Calculated properties

Compound  Space group  System  Theory  Result
GeS2 (germanium(IV) sulfide)  No. 43  shear strain of +3% between the [001] and [010] directions  r2SCAN  E_strain 0.537 meV per atom; shearing stress (τ) 0.184 GPa
Ba2HfZrO6  Fm-3m  -3% biaxial strain in the (001) plane, other dimensions held  MACE-MPA-0+D3(BJ) (machine-learned potential)  E_strain 36.73 meV per atom; mean biaxial stress (tension positive) -14.31 GPa
MgHfN2  No. 141  +3.6% uniaxial strain parallel to [100]  PBEsol  E_strain 14.71 meV per atom; uniaxial stress σ (positive in tension) 11.36 GPa
Si5C  I-4m2  +1.5% biaxial strain in the (001) plane  MEAM (force field)  E_strain 4.237 meV per atom; mean biaxial stress (tension positive) 2.676 GPa
zinc-blende aluminium phosphide  -  +1% biaxial (110) strain at constant perpendicular cell length  PBEsol  E_strain 2.588 meV per atom; mean biaxial stress (tension positive) 2.010 GPa
Mg2ZnO3  No. 139  +1.6% uniaxial strain parallel to [001]  r2SCAN  E_strain 1.596 meV per atom; uniaxial stress σ (positive in tension) 3.430 GPa
ordered Sn0.125Ge0.75Si0.125  No. 82  +3% (001) biaxial strain  GFN1-xTB (tight binding)  E_strain 13.23 meV per atom; mean biaxial stress (tension positive) 2.782 GPa
ordered GaSe0.5S0.5  No. 160  +0.5% uniaxial strain parallel to [1-100]  LDA  E_strain 0.167 meV per atom; uniaxial stress σ (positive in tension) 0.527 GPa
stannite copper cadmium tin selenide  -  -3.6% (100) biaxial strain  PBEsol  E_strain 12.21 meV per atom; mean biaxial stress (tension positive) -2.305 GPa
Y2Ir2In  Immm  +1.5% biaxial strain in the (100) plane  PET-OMAD-S (machine-learned potential)  E_strain 3.962 meV per atom; mean biaxial stress (tension positive) 2.015 GPa
NaAg4Br5  No. 139  -0.8% (001) biaxial strain  PBEsol  E_strain 0.701 meV per atom; mean biaxial stress (tension positive) -0.610 GPa
antiperovskite Gd3AlC  -  -1.2% (001) biaxial strain  SevenNet-0 (machine-learned potential)  E_strain 3.468 meV per atom; mean biaxial stress (tension positive) -1.997 GPa
Y2GeO5  Cmc21  +2% biaxial strain in the (001) plane  r2SCAN  E_strain 7.774 meV per atom; mean biaxial stress (tension positive) 4.476 GPa
ZrSe2  R-3m  +1.5% biaxial strain in the (0001) plane  BEEF-vdW  E_strain 4.242 meV per atom; mean biaxial stress (tension positive) 1.582 GPa
powellite (calcium molybdate)  -  -2% (001) biaxial strain  optB86b-vdW+U  E_strain 6.616 meV per atom; mean biaxial stress (tension positive) -3.965 GPa
InAl4N5  Imm2  -2% biaxial strain in the (001) plane  PET-MAD-S 1.6 (machine-learned potential)  E_strain 8.035 meV per atom; mean biaxial stress (tension positive) -5.810 GPa